Sc3FeC4 (Immm) | DFT (r2SCAN) | magnetic moment 0.06 μB/atom
rhombohedral Pd₆Sr₂Si (R3̄m) | DFT (r2SCAN) | magnetic moment 0.00 μB/atom